DFT results

- BiRbSn in P63mc, Pb substitutional on Sn, 1 out of 8: AM05 (remark: doubtful: it includes the strain energy of another functional's geometry) energy of substitution 0.10 eV